DFT results

trigonal CdKSbCl6 (space group P312); hybrid DFT (HSE06); single-crystal elastic constant C33 13.33 GPa; single-crystal elastic constant C44 5.42 GPa; Poisson's ratio ν_H in the Hill approximation 0.331; polycrystalline longitudinal sound velocity 2.781 km s⁻¹; polycrystalline shear wave velocity 1.397 km s⁻¹; Θ_D (elastic) 147.2 K